We ran HSE on a neutral Ba vacancy in Ba2ZrRuO6 (space group Fm-3m) (30-atom cell) and found that its net spin moment of the cell is 8 μB and its largest spin moment on one atom is 1.704 μB.
When a film, in (010) orientation, of AgOF (with a thickness of about 10 Å, orientation given in the ordered crystal's own axes) is calculated with HSE (remark: doubtful: this k-mesh is coarse for a metal), the electron affinity is 5.61 eV.
When a (110)-oriented surface of Pt<sub>5</sub>Cu (space group P4/mmm) (3.9-Å-thick slab) is calculated with PET-OMat-S (machine-learned potential), the surface energy is 1.82 J/m2.
We ran HSE on a (101)-oriented surface of Co<sub>5</sub>CuGa<sub>4</sub> (space group P4/mmm) (11.1-Å-thick slab) and found that its theoretical band gap is 0.00 eV.
When Zr substituting for Ta in K4Ta3NbO12 (space group Im-3m) (1 in 6) is calculated with HISS, the theoretical widest gap near the Fermi level is 3.845 eV, the theoretical gap between filled and empty levels is 0.000 eV and the largest spin moment on one atom is 0.082 μB.
We ran HISS on a (10-11)-oriented surface of MgBe<sub>2</sub>N<sub>2</sub> (space group P-3m1) (11.4-Å-thick slab) (remark: doubtful: it includes the strain energy of another functional's geometry) and found that its surface energy is 1.24 J/m2.
We ran LAK on indium incorporated on the molybdenum sublattice in TaMoN (space group P4/nmm) (1-in-8 replacement) and found that its density of states within about 0.4 eV of the Fermi level is 0.298 states/eV per atom.
When copper incorporated on the manganese sublattice (8-fold site) in La<sub>3</sub>Mn<sub>2</sub>Sb<sub>3</sub>O<sub>14</sub> (space group R-3m) (1-in-4 replacement) is calculated with HSE, the theoretical widest gap near the Fermi level is 1.414 eV, the theoretical gap between filled and empty levels is 0.369 eV, the net spin moment of the cell is 16 μB and the largest spin moment on one atom is 4.587 μB.
We ran r²SCAN on a (10-10)-oriented surface of YbZnPb (space group P6<sub>3</sub>mc) (16.3-Å-thick slab) and found that its work function is 4.33 eV.
We ran r2SCAN-L on neutral boron at an interstitial site in Zr<sub>2</sub>PdAu<sub>3</sub> (space group P4mm) (vs. pure elements, 24 atoms/cell) (remark: doubtful: it includes the strain energy of another functional's geometry) and found that its formation energy is 0.86 eV.
When a film, in (100) orientation, of BaPdSn<sub>3</sub> (thickness of about 10 Å, with substitution of the outermost Pd by Ni) is calculated with HSE (remark: doubtful), the density of states within about 0.2 eV of the Fermi level is 0.385 states/eV per atom.
We ran optB88-vdW on Se substituting for S (site 3 of 3) in Pt2S3 (space group C2/m) (1 in 18) (remark: doubtful: it includes the strain energy of another functional's geometry) and found that its substitution energy is 0.45 eV.
When Sr<sub>2</sub>Pd<sub>2</sub>Si<sub>3</sub>Ge<sub>3</sub> (space group C2) is calculated with PET-MAD-S 1.6 (machine-learned potential), the bulk modulus is 80 GPa.
When a (100)-oriented surface of Hf<sub>3</sub>CoGe<sub>2</sub> (space group Pnma) (15.8-Å-thick slab) is calculated with optB88-vdW, the density of states within about 0.2 eV of the Fermi level is 0.712 states/eV per atom.
We ran PBEsol+DMFT on zirconium incorporated on the strontium sublattice in SrCuCrAs<sub>2</sub> (space group I-4m2) (1-in-5 replacement) and found that its largest lasting moment of a d shell in the paramagnet is 3.889 μB and its largest instantaneous moment of a d shell is 4.051 μB.
We ran PET-OMat-S (machine-learned potential) on a (110)-oriented surface of Sc<sub>4</sub>ZrAg<sub>5</sub> (space group P4/mmm) (9.5-Å-thick slab) and found that its surface energy is 1.05 J/m2.
When a (11-20)-oriented surface of Pb<sub>2</sub>CdSTe<sub>2</sub> (space group P-3m1) (10.8-Å-thick slab) is calculated with HSEsol, the theoretical smallest direct gap is 1.435 eV.
We ran optPBE-vdW on Nb<sub>2</sub>AuC (space group R3m) and found that its density of states within about 0.2 eV of the Fermi level is 0.696 states/eV per atom and its mean Fermi velocity is 3.765 10⁵ m/s.
When FeNiAl<sub>2</sub> (space group P4/mmm) is calculated with GGA-PBEsol, the density of states within about 0.4 eV of the Fermi level is 0.665 states/eV per atom.
When aluminum incorporated on the silicon sublattice in linzhiite (FeSi<sub>2</sub>) (1-in-36 replacement) is calculated with r²SCAN, the substitution energy is -0.38 eV.
When a sheet of NbWS3Se is calculated with r²SCAN (remark: doubtful), the work function is 5.99 eV.
When Pt<sub>2</sub>CuZn (space group R-3m) is calculated with MACE-MPA-0 (machine-learned potential) (remark: without LO-TO splitting), the highest zone-center phonon frequency is 221 cm-1.
We ran PBEsol+SOC on alpha′-Ag3In (space group Pm-3m) (remark: doubtful) and found that its density of states within about 0.4 eV of the Fermi level is 0.314 states/eV per atom.
We ran r²SCAN on a (11-20)-oriented surface of In<sub>3</sub>GaAsSb<sub>3</sub> (space group R3m) (4.5-Å-thick slab) and found that its ionization energy is 5.10 eV.